r2SCAN meta-GGA run on Mo2Co3NiSi6 (space group Pm) finished: theoretical density = 6.157 g cm⁻³, average nearest-neighbor distance ⟨dNN⟩ = 2.326 Å, unit-cell edge length a = 6.599 Å, unit-cell edge length b = 3.811 Å, unit-cell edge length c = 6.759 Å, β (conventional cell) = 109.0 degrees
r2SCAN meta-GGA run on Hg6Cd2Se3STe4 (space group Pm, no. 6) finished: theoretical density = 7.174 g cm⁻³, average nearest-neighbor distance ⟨dNN⟩ = 2.694 Å, unit-cell edge length a = 7.773 Å, unit-cell edge length b = 4.488 Å, unit-cell edge length c = 14.88 Å, β (conventional cell) = 100.1 degrees
r2SCAN meta-GGA run on SrCaPt6Ga4 (space group P6/mmm) finished: theoretical density = 12.08 g cm⁻³, average nearest-neighbor distance ⟨dNN⟩ = 2.669 Å, unit-cell edge length a = 5.632 Å, unit-cell edge length c = 7.893 Å, mean bond length at the Sr site for 18-fold coordination = 3.380 Å, mean bond length at the Ca site for 18-fold coordination = 3.373 Å
r²SCAN+D3(BJ) run on As5P3 (space group P1, no. 1) finished: theoretical density = 4.424 g cm⁻³, average nearest-neighbor distance ⟨dNN⟩ = 2.363 Å, unit-cell edge length a = 5.740 Å, unit-cell edge length b = 5.763 Å, unit-cell edge length c = 5.763 Å, mean bond length at the P site for 3-fold coordination = 2.357 Å
r2SCAN meta-GGA run on As4Se3O4 (space group Amm2, no. 38) finished: theoretical density = 5.440 g cm⁻³, average nearest-neighbor distance ⟨dNN⟩ = 2.179 Å, unit-cell edge length a = 7.890 Å, unit-cell edge length b = 3.466 Å, unit-cell edge length c = 13.41 Å, mean bond length at the As site for 4-fold coordination = 2.186 Å
r2SCAN meta-GGA run on NaLiTaNbTe4 (space group C2/m, no. 12) finished: theoretical density = 7.026 g cm⁻³, average nearest-neighbor distance ⟨dNN⟩ = 2.862 Å, unit-cell edge length a = 31.48 Å, unit-cell edge length b = 3.799 Å, unit-cell edge length c = 6.579 Å, β (conventional cell) = 102.0 degrees
HSE06 hybrid DFT run on InAl3Sb2As2 (space group P1, no. 1) finished: theoretical density = 4.479 g cm⁻³, average nearest-neighbor distance ⟨dNN⟩ = 2.552 Å, unit-cell edge length a = 7.375 Å, unit-cell edge length b = 8.516 Å, unit-cell edge length c = 8.519 Å, mean bond length at the Sb site for 4-fold coordination = 2.673 Å
HSE06 hybrid DFT run on ordered Mg0.5Cd0.5S (space group P-4m2, no. 115) finished: theoretical density = 3.469 g cm⁻³, average nearest-neighbor distance ⟨dNN⟩ = 2.478 Å, mean bond length at the Cd site for 4-fold coordination = 2.543 Å, mean bond length at the Mg site for 4-fold coordination = 2.457 Å
r2SCAN meta-GGA run on FeCoRh2As4 (space group Cc, no. 9) finished: theoretical density = 8.925 g cm⁻³, average nearest-neighbor distance ⟨dNN⟩ = 2.378 Å, unit-cell edge length a = 7.134 Å, unit-cell edge length b = 10.80 Å, unit-cell edge length c = 6.973 Å, β (conventional cell) = 120.7 degrees
r2SCAN meta-GGA run on NaRuO3 (space group C2/m, no. 12) finished: theoretical density = 4.842 g cm⁻³, average nearest-neighbor distance ⟨dNN⟩ = 2.009 Å, unit-cell edge length a = 5.101 Å, unit-cell edge length b = 8.598 Å, unit-cell edge length c = 5.519 Å, β (conventional cell) = 102.8 degrees
r2SCAN meta-GGA run on Pb4Bi2IBr (space group P2/m, no. 10) finished: theoretical density = 8.286 g cm⁻³, average nearest-neighbor distance ⟨dNN⟩ = 3.248 Å, mean bond length at the I site for 6-fold coordination = 3.459 Å, mean bond length at the Br site for 6-fold coordination = 3.422 Å
r2SCAN meta-GGA run on Sr2Pd2SiGe5 (space group Amm2, no. 38) finished: theoretical density = 6.390 g cm⁻³, average nearest-neighbor distance ⟨dNN⟩ = 2.648 Å, unit-cell edge length a = 6.303 Å, unit-cell edge length b = 6.301 Å, unit-cell edge length c = 10.20 Å, mean bond length at the Si site for 4-fold coordination = 2.573 Å